Relaxed structures from a DFT study of Si on Al's site at the Al core of the 30° Shockley partial in AlSb (F-43m)

They can include metastable forms and reference structures, such as a clean host or a free molecule. Learned potentials proposed many of the starting structures, and made any amorphous part.

The defect in the dipole's cell (Al287Sb288Si, charge +1), relaxed in r2SCAN:
576
Lattice="23.3494 -21.4254 1.0394 22.1577 21.4254 -0.9375 0 0 17.4789" pbc="T T T"
Sb 13.611 10.25 -0.401
Al 16.152 11.137 -0.267
Al 31.293 11.136 -0.327
Sb 18.728 6.686 -0.212
Sb 26.305 6.671 -0.179
Al 21.257 7.565 -0.176
Al 28.818 7.558 -0.235
Sb 21.228 10.239 -0.19
Sb 28.788 10.228 -0.241
Al 23.753 11.124 -0.185
Sb 16.178 13.823 -0.24
Al 18.72 14.701 -0.158
Al 26.272 14.688 -0.178
Al 18.799 4.013 -0.14
Al 26.378 4.001 -0.118
Sb 23.754 13.799 -0.145
Sb 18.785 17.379 -0.064
Sb 26.297 17.363 -0.094
Al 24 0.435 0.04
Al 16.574 0.457 0.047
Al 21.325 18.284 -0.038
Sb 14.118 -0.489 0.136
Al 14.143 -3.171 0.3
Al 29.278 -3.114 0.254
Sb 31.914 -7.558 0.42
Sb 34.476 -3.908 0.422
Al 11.686 -6.869 0.501
Al 34.446 -6.618 0.522
Sb 11.712 -4.24 0.509
Sb 9.137 -7.635 0.644
Al 6.643 -3.154 0.774
Al 37.034 -3.066 0.917
Sb 6.693 -0.46 0.934
Al 4.244 0.484 1.047
Sb 44.875 -0.458 1.161
Al 42.372 0.452 1.227
Sb 4.607 3.141 1.322
Sb 37.191 -0.409 1.391
Al 7.176 4.01 1.395
Sb 7.237 6.69 1.495
Al 37.577 4.094 1.631
Sb 37.623 6.751 1.662
Al 9.789 7.547 1.701
Sb 12.439 3.072 1.825
Sb 35.078 3.251 1.821
Al 32.593 7.598 1.796
Sb 32.574 10.261 1.824
Al 12.343 11.17 1.76
Sb 14.91 6.683 1.867
Sb 30.095 6.678 1.935
Sb 17.426 10.252 1.933
Sb 10.435 -0.672 1.998
Al 14.967 4.005 1.952
Al 30.153 4.006 2.01
Sb 22.524 6.673 2.017
Al 17.445 7.573 1.958
Al 25.044 7.558 2.008
Sb 25.011 10.23 1.996
Al 19.961 11.133 1.991
Al 27.529 11.114 1.953
Sb 19.974 13.81 2.03
Sb 27.52 13.785 1.988
Al 22.503 14.7 2.049
Sb 32.752 -0.454 2.12
Sb 20.075 3.115 2.068
Sb 27.653 3.107 2.066
Al 22.597 4 2.081
Sb 22.554 17.377 2.142
Al 25.079 18.282 2.117
Sb 25.316 -0.457 2.212
Al 20.24 0.448 2.244
Al 27.828 0.437 2.171
Sb 17.733 -0.45 2.292
Al 12.82 0.446 2.253
Sb 20.396 -18.296 2.4
Al 22.919 -17.389 2.36
Sb 22.991 -14.714 2.442
Al 22.994 -6.686 2.448
Sb 22.934 -4.013 2.374
Al 17.879 -3.123 2.404
Al 25.455 -3.128 2.379
Al 17.977 -13.799 2.51
Al 25.521 -13.823 2.452
Sb 17.98 -11.131 2.535
Sb 25.547 -11.146 2.483
Al 28.08 -10.261 2.53
Al 20.497 -10.245 2.485
Sb 20.474 -7.572 2.466
Sb 28.074 -7.583 2.5
Sb 15.378 -4.033 2.499
Sb 30.566 -4.013 2.479
Al 33.09 -3.081 2.532
Al 15.422 -6.708 2.55
Al 30.606 -6.691 2.581
Al 10.399 -3.286 2.62
Al 35.058 0.716 2.638
Sb 33.165 -11.18 2.688
Al 12.937 -10.292 2.675
Sb 12.923 -7.63 2.71
Sb 35.716 -7.555 2.74
Al 7.874 -6.761 2.843
Sb 7.886 -4.096 2.907
Al 38.264 -6.702 2.98
Al 8.159 0.454 3.003
Sb 38.326 -4.022 3.076
Al 40.887 -3.142 3.173
Sb 3.065 -0.46 3.236
Al 0.57 0.459 3.3
Sb 41.146 -0.472 3.405
Al 38.656 0.406 3.524
Sb 8.5 3.08 3.564
Sb 38.802 3.106 3.758
Al 11.077 3.909 3.943
Sb 11.073 6.614 3.916
Al 36.368 7.617 3.866
Al 33.864 4.18 4.012
Sb 33.832 6.816 3.997
Al 13.608 7.552 4.028
Sb 13.61 10.249 3.97
Al 31.314 11.125 4.034
Al 28.833 7.567 4.127
Sb 28.798 10.237 4.125
Al 16.149 11.138 4.109
Sb 16.171 13.823 4.141
Sb 16.255 3.113 4.177
Sb 31.425 3.106 4.176
Al 18.789 4.003 4.233
Al 26.386 3.998 4.247
Sb 18.721 6.679 4.158
Sb 26.32 6.671 4.187
Al 21.252 7.563 4.194
Sb 21.228 10.239 4.177
Al 23.754 11.127 4.184
Sb 23.764 13.805 4.221
Al 18.712 14.7 4.22
Al 26.286 14.697 4.189
Al 31.516 0.413 4.326
Sb 23.876 3.108 4.273
Sb 18.768 17.377 4.323
Sb 26.338 17.376 4.27
Al 21.305 18.281 4.342
Sb 21.546 -0.452 4.415
Sb 29.021 -0.463 4.407
Al 16.409 0.449 4.444
Al 24.051 0.439 4.393
Sb 24.16 -18.29 4.54
Al 19.146 -17.393 4.603
Al 26.699 -17.387 4.554
Sb 26.779 -14.711 4.641
Al 21.735 -13.819 4.636
Sb 24.259 -7.58 4.642
Sb 19.154 -4.017 4.584
Sb 26.731 -4.025 4.587
Al 21.664 -3.123 4.55
Al 29.255 -3.126 4.628
Sb 13.879 -0.471 4.563
Sb 19.216 -14.716 4.677
Al 29.319 -13.827 4.709
Sb 21.752 -11.143 4.667
Sb 29.358 -11.143 4.728
Al 16.723 -10.251 4.731
Al 24.277 -10.255 4.664
Sb 16.701 -7.583 4.72
Al 19.213 -6.688 4.653
Al 26.788 -6.699 4.67
Al 14.099 -3.141 4.673
Sb 14.217 -11.156 4.829
Al 31.899 -10.256 4.848
Sb 31.916 -7.56 4.789
Sb 34.482 -3.909 4.779
Al 11.627 -6.7 4.877
Al 34.449 -6.617 4.889
Sb 11.592 -4.002 4.892
Sb 9.134 -7.63 5.01
Al 6.707 -3.159 5.138
Sb 6.966 -0.476 5.242
Al 35.113 0.717 5.249
Al 37.062 -3.1 5.263
Al 4.436 0.453 5.375
Sb 44.81 -0.461 5.568
Al 42.314 0.453 5.648
Sb 37.423 -0.474 5.731
Sb 4.636 3.125 5.68
Al 7.194 4 5.744
Sb 7.247 6.683 5.852
Al 37.604 4.091 5.959
Sb 37.632 6.749 6.028
Sb 35.118 3.234 6.138
Al 9.794 7.545 6.064
Al 12.342 11.171 6.129
Sb 12.398 3.046 6.218
Sb 14.897 6.663 6.241
Al 32.582 7.622 6.211
Sb 32.569 10.279 6.217
Al 14.944 3.979 6.33
Al 30.144 4.011 6.338
Sb 30.088 6.684 6.308
Al 17.436 7.559 6.328
Sb 17.424 10.24 6.302
Al 27.529 11.11 6.32
Sb 20.082 3.116 6.433
Sb 27.645 3.107 6.439
Al 22.601 4 6.446
Sb 22.527 6.673 6.382
Al 25.047 7.556 6.37
Sb 25.011 10.228 6.363
Al 19.96 11.124 6.36
Sb 19.98 13.802 6.396
Sb 27.515 13.779 6.361
Al 22.508 14.697 6.414
Sb 32.956 -0.396 6.469
Sb 22.566 17.374 6.502
Al 25.09 18.285 6.472
Sb 17.764 -0.455 6.592
Sb 25.279 -0.462 6.612
Al 20.264 0.447 6.574
Al 27.779 0.436 6.583
Al 22.908 -17.388 6.736
Sb 20.382 -18.294 6.775
Sb 22.987 -14.712 6.814
Al 25.515 -13.815 6.825
Sb 20.471 -7.572 6.843
Al 22.991 -6.688 6.822
Sb 15.382 -4.038 6.84
Sb 22.927 -4.016 6.751
Sb 30.587 -3.993 6.842
Al 17.882 -3.126 6.758
Al 25.446 -3.131 6.753
Al 12.665 0.427 6.805
Al 17.983 -13.797 6.875
Sb 17.981 -11.129 6.909
Sb 25.547 -11.139 6.852
Al 28.082 -10.254 6.902
Al 20.498 -10.244 6.858
Sb 28.081 -7.574 6.869
Al 15.428 -6.71 6.905
Al 30.615 -6.677 6.946
Al 33.115 -3.047 6.884
Al 12.936 -10.29 7.012
Sb 12.926 -7.631 7.006
Sb 33.166 -11.183 7.056
Sb 35.71 -7.555 7.112
Al 7.87 -6.774 7.218
Al 10.373 -3.283 7.194
Sb 7.864 -4.112 7.311
Al 38.256 -6.697 7.363
Sb 38.302 -4.012 7.473
Sb 3.117 -0.455 7.533
Al 40.862 -3.132 7.557
Al 0.619 0.459 7.622
Al 7.998 0.482 7.557
Sb 10.368 -0.665 7.809
Sb 41.039 -0.454 7.833
Al 38.536 0.486 7.978
Sb 8.461 3.111 7.954
Sb 38.785 3.156 8.139
Al 36.364 7.622 8.227
Al 11.054 3.924 8.325
Sb 11.064 6.624 8.289
Sb 13.611 10.248 8.337
Al 33.865 4.046 8.352
Sb 33.86 6.718 8.361
Al 13.603 7.553 8.398
Al 31.294 11.136 8.41
Sb 16.276 3.113 8.543
Sb 31.387 3.139 8.535
Sb 18.729 6.685 8.526
Al 28.819 7.559 8.497
Sb 21.229 10.238 8.548
Sb 28.789 10.229 8.496
Al 16.152 11.131 8.477
Sb 16.181 13.816 8.506
Al 31.616 0.481 8.612
Sb 23.867 3.106 8.645
Al 18.799 4.013 8.598
Al 26.378 3.999 8.616
Sb 26.307 6.67 8.559
Al 21.258 7.564 8.561
Al 23.754 11.123 8.553
Sb 23.755 13.798 8.593
Al 18.723 14.696 8.584
Al 26.273 14.687 8.559
Sb 26.298 17.362 8.644
Sb 29.112 -0.452 8.75
Sb 18.79 17.374 8.677
Al 21.329 18.282 8.705
Sb 21.491 -0.452 8.797
Al 24.002 0.435 8.777
Al 16.574 0.456 8.785
Sb 24.175 -18.29 8.899
Al 26.712 -17.389 8.909
Al 21.648 -3.123 8.922
Sb 14.119 -0.489 8.875
Al 19.149 -17.388 8.981
Sb 19.215 -14.712 9.048
Sb 26.785 -14.713 9.001
Al 21.735 -13.818 9.009
Sb 21.756 -11.142 9.037
Al 24.28 -10.252 9.036
Sb 24.267 -7.577 9.012
Al 19.198 -6.687 9.025
Al 26.795 -6.692 9.038
Sb 19.135 -4.013 8.957
Sb 26.741 -4.016 8.955
Al 14.143 -3.17 9.039
Al 29.268 -3.12 8.988
Al 29.327 -13.837 9.072
Sb 29.36 -11.151 9.096
Al 16.711 -10.251 9.101
Sb 16.683 -7.58 9.093
Sb 14.193 -11.136 9.199
Al 31.898 -10.261 9.216
Sb 31.91 -7.564 9.158
Al 11.686 -6.869 9.24
Sb 11.713 -4.239 9.248
Sb 34.459 -3.912 9.151
Al 34.441 -6.62 9.261
Sb 9.137 -7.635 9.382
Al 6.644 -3.155 9.511
Al 37.016 -3.073 9.654
Sb 6.694 -0.461 9.672
Al 4.246 0.484 9.786
Sb 44.888 -0.462 9.913
Al 42.389 0.449 9.98
Sb 37.173 -0.405 10.14
Sb 4.608 3.141 10.061
Al 7.177 4.01 10.134
Sb 7.237 6.69 10.235
Al 37.592 4.094 10.357
Sb 37.623 6.751 10.396
Al 9.789 7.545 10.441
Al 32.584 7.618 10.542
Al 12.344 11.166 10.498
Sb 12.439 3.072 10.565
Sb 35.082 3.263 10.571
Sb 14.91 6.681 10.606
Sb 32.569 10.277 10.572
Sb 10.435 -0.672 10.735
Al 14.967 4.004 10.691
Al 30.139 4.018 10.729
Sb 30.089 6.689 10.675
Al 17.446 7.569 10.698
Al 25.043 7.559 10.744
Sb 17.429 10.247 10.674
Sb 25.011 10.231 10.734
Al 19.963 11.129 10.731
Al 27.529 11.115 10.69
Sb 27.521 13.785 10.727
Sb 20.074 3.115 10.806
Sb 27.643 3.109 10.805
Al 22.595 4 10.818
Sb 22.524 6.672 10.755
Sb 19.979 13.806 10.77
Al 22.507 14.697 10.789
Sb 32.742 -0.457 10.874
Al 27.811 0.439 10.914
Sb 22.56 17.373 10.882
Al 25.084 18.28 10.857
Sb 25.303 -0.458 10.958
Sb 17.732 -0.45 11.031
Al 12.82 0.446 10.992
Al 20.239 0.447 10.982
Sb 20.406 -18.298 11.136
Al 22.927 -17.389 11.1
Sb 22.931 -4.014 11.115
Al 17.879 -3.122 11.143
Al 25.452 -3.128 11.119
Sb 22.993 -14.713 11.182
Al 17.98 -13.8 11.246
Al 25.522 -13.823 11.192
Sb 25.547 -11.146 11.223
Al 20.498 -10.245 11.224
Sb 20.473 -7.573 11.206
Sb 28.072 -7.583 11.239
Al 22.993 -6.687 11.189
Sb 15.378 -4.032 11.239
Sb 30.56 -4.015 11.216
Sb 17.98 -11.131 11.274
Al 28.08 -10.262 11.269
Al 15.422 -6.706 11.29
Al 30.605 -6.694 11.318
Al 33.085 -3.092 11.266
Sb 33.165 -11.181 11.428
Al 12.936 -10.288 11.415
Al 10.4 -3.286 11.359
Al 35.033 0.731 11.374
Sb 12.922 -7.626 11.451
Sb 35.718 -7.56 11.475
Al 7.874 -6.76 11.581
Sb 7.886 -4.096 11.646
Al 38.264 -6.702 11.721
Al 8.161 0.455 11.741
Sb 38.323 -4.015 11.813
Al 40.89 -3.151 11.911
Sb 3.075 -0.462 11.979
Al 0.583 0.459 12.044
Sb 41.14 -0.479 12.155
Al 38.656 0.42 12.243
Sb 8.5 3.081 12.303
Sb 38.826 3.111 12.481
Al 36.37 7.615 12.599
Al 11.078 3.909 12.683
Al 33.835 4.197 12.724
Sb 11.074 6.614 12.655
Sb 33.83 6.828 12.742
Sb 13.612 10.247 12.709
Al 13.609 7.551 12.767
Al 16.15 11.136 12.848
Al 31.308 11.136 12.777
Sb 16.255 3.112 12.917
Sb 31.401 3.128 12.907
Sb 18.722 6.677 12.898
Sb 26.314 6.675 12.927
Al 21.252 7.561 12.933
Al 28.825 7.573 12.866
Sb 21.229 10.237 12.917
Sb 28.795 10.242 12.866
Al 23.755 11.126 12.924
Sb 16.174 13.822 12.878
Al 26.288 14.696 12.929
Al 31.484 0.444 13.034
Sb 23.87 3.109 13.013
Al 18.789 4.002 12.973
Al 26.378 4.002 12.985
Sb 23.766 13.803 12.962
Al 18.716 14.696 12.958
Sb 26.341 17.375 13.011
Al 24.041 0.44 13.134
Sb 18.774 17.374 13.06
Al 21.311 18.28 13.08
Sb 21.538 -0.453 13.156
Sb 29.008 -0.462 13.153
Al 16.408 0.449 13.184
Sb 24.166 -18.289 13.281
Al 19.172 -17.389 13.338
Al 26.703 -17.385 13.294
Sb 19.152 -4.019 13.325
Sb 26.733 -4.021 13.329
Al 21.662 -3.124 13.291
Sb 13.878 -0.471 13.302
Sb 19.218 -14.714 13.415
Sb 26.781 -14.709 13.382
Al 21.738 -13.817 13.376
Al 29.321 -13.825 13.45
Sb 21.753 -11.142 13.407
Al 24.279 -10.253 13.404
Sb 24.262 -7.578 13.383
Al 19.211 -6.69 13.393
Al 26.791 -6.696 13.411
Al 14.099 -3.141 13.413
Al 29.258 -3.123 13.367
Sb 29.36 -11.141 13.468
Al 16.723 -10.253 13.47
Sb 16.699 -7.585 13.46
Sb 31.915 -7.559 13.528
Sb 34.479 -3.928 13.505
Sb 14.215 -11.158 13.569
Al 31.9 -10.256 13.588
Al 11.626 -6.697 13.618
Al 34.453 -6.637 13.627
Sb 11.591 -4 13.632
Sb 9.131 -7.622 13.752
Al 6.709 -3.159 13.877
Al 37.037 -3.103 13.988
Sb 6.972 -0.475 13.983
Si 35.092 0.741 13.954
Al 4.443 0.453 14.117
Sb 44.813 -0.462 14.305
Al 42.32 0.457 14.386
Sb 4.638 3.126 14.421
Sb 37.349 -0.427 14.454
Al 7.196 4.001 14.484
Sb 7.249 6.684 14.592
Al 37.636 4.066 14.685
Sb 35.12 3.203 14.826
Sb 37.619 6.728 14.763
Al 9.796 7.546 14.803
Al 12.345 11.17 14.869
Sb 12.399 3.046 14.958
Sb 14.898 6.664 14.981
Sb 30.082 6.691 15.047
Al 32.574 7.629 14.953
Sb 17.425 10.24 15.041
Sb 32.567 10.285 14.957
Sb 32.985 -0.371 15.139
Al 14.945 3.979 15.07
Al 30.13 4.021 15.081
Sb 22.526 6.673 15.123
Al 17.437 7.559 15.068
Al 25.045 7.557 15.112
Sb 25.01 10.229 15.104
Al 19.961 11.124 15.1
Al 27.527 11.111 15.063
Sb 19.981 13.801 15.137
Sb 27.515 13.78 15.104
Sb 20.08 3.116 15.174
Sb 27.635 3.111 15.178
Al 22.6 4.001 15.189
Al 22.51 14.696 15.154
Sb 22.567 17.373 15.241
Al 25.091 18.285 15.212
Sb 17.761 -0.456 15.333
Al 20.261 0.447 15.315
Al 27.767 0.441 15.326
Sb 25.271 -0.462 15.351
Sb 20.389 -18.292 15.516
Al 22.916 -17.385 15.476
Sb 22.926 -4.017 15.491
Al 17.881 -3.127 15.498
Al 25.446 -3.131 15.494
Al 12.665 0.427 15.545
Sb 22.991 -14.708 15.554
Al 17.976 -13.81 15.614
Al 25.519 -13.81 15.565
Sb 17.976 -11.139 15.648
Sb 25.553 -11.132 15.592
Al 20.494 -10.25 15.597
Al 28.089 -10.244 15.642
Sb 20.468 -7.577 15.582
Sb 28.094 -7.559 15.609
Al 15.427 -6.711 15.645
Al 22.989 -6.69 15.562
Sb 15.38 -4.039 15.58
Sb 30.611 -3.961 15.581
Al 33.163 -3.051 15.626
Sb 12.925 -7.632 15.746
Al 30.631 -6.658 15.687
Sb 33.168 -11.181 15.796
Al 12.936 -10.291 15.752
Sb 35.714 -7.556 15.853
Al 10.373 -3.281 15.935
Al 7.868 -6.77 15.961
Al 38.257 -6.687 16.092
Sb 7.863 -4.11 16.053
Sb 38.3 -3.995 16.197
Al 40.866 -3.132 16.288
Sb 3.119 -0.455 16.271
Al 7.999 0.483 16.299
Al 0.621 0.46 16.359
Sb 41.013 -0.45 16.545
Sb 10.368 -0.664 16.551
Al 38.513 0.506 16.732
Sb 8.461 3.111 16.695
Sb 38.784 3.167 16.889
Sb 11.065 6.625 17.028
Al 36.366 7.613 16.97
Al 11.055 3.925 17.065
Al 33.866 4.016 17.099
Sb 33.867 6.695 17.076
Al 13.604 7.554 17.138
Sb 16.276 3.113 17.284
Sb 31.381 3.141 17.268
Al 31.641 0.493 17.36
Sb 23.868 3.106 17.386
Sb 21.49 -0.452 17.538
Sb 29.129 -0.447 17.468
Sb 24.175 -18.29 17.641
Al 26.713 -17.388 17.65
Al 19.153 -17.384 17.72
Sb 26.786 -14.711 17.741
Al 21.735 -13.816 17.747
Sb 19.134 -4.015 17.696
Sb 26.749 -4.011 17.692
Al 21.647 -3.123 17.662
Sb 19.214 -14.709 17.789
Al 29.328 -13.835 17.811
Sb 21.757 -11.14 17.777
Sb 29.362 -11.148 17.835
Al 16.709 -10.256 17.841
Al 24.282 -10.25 17.775
Sb 16.681 -7.584 17.832
Sb 24.27 -7.574 17.751
Al 19.197 -6.689 17.764
Al 26.799 -6.687 17.778
Sb 14.192 -11.143 17.935
Al 31.9 -10.256 17.955
